Within SevenNet-0 (machine-learned potential), WZnGa2 (I-4m2) is found to have a formation energy of 0.08 eV per atom.